According to r2SCAN, the (111) surface of NdNiGe2 (Cmcm) (no spin) has a surface formation energy of 1.2 J m⁻².
According to r2SCAN, HfGaGe (Cmcm) has a V/N of 18 Å³/atom.
According to r²SCAN+DMFT at 600 K with a fixed double counting, paramagnetic, with an assumed rate for phonons, Hf2TaMn3 (P63/mmc) (remark: with mostly assumed scattering) has an electrical resistivity at 600 K from dynamical mean-field theory of 89 μΩ cm.
According to Boltzmann equation in r²SCAN, AgZn2GaSe4 (I-42m) has a r2SCAN BTE coherent share of κ_lat at 300 K of 4.14 %, a lattice thermal conductivity anisotropy ratio κ_max/κ_min at 300 K (BTE, r2SCAN) of 1.07, a lattice contribution to the thermal conductivity along the least conducting axis at 300 K, calculated by solving the BTE with the r²SCAN functional of 2.80 W m⁻¹ K⁻¹, a r2SCAN BTE mode-averaged phonon linewidth normalized by frequency at 300 K of 2.13 % and an orientation-averaged phonon thermal conductivity at 300 K from r²SCAN Boltzmann transport calculations of 2.93 W m⁻¹ K⁻¹.
According to r2SCAN, Mg2SnS4 (Pnma) has a magnetic moment per atom of 0.0 Bohr magnetons per atom.
According to r²SCAN+rVV10, ordered Mg0.5Hg0.5Te (#160) has a density ρ of 5.86 g/cc, an energy relative to the most stable decomposition products of 11 meV atom⁻¹ and a cohesive energy of the solid of 2.48 eV atom⁻¹.
According to r²SCAN, at 300 K with vibrations, ZrY2N3 (#164) has an equilibrium volume at 300 K (r2SCAN + phonons) of 13.74 Å³/atom.
According to r²SCAN+U, Pb2V3O9 (Cc) (remark: without LO-TO splitting) has a maximum zone-center phonon frequency (no LO-TO splitting) of 965 cm^-1.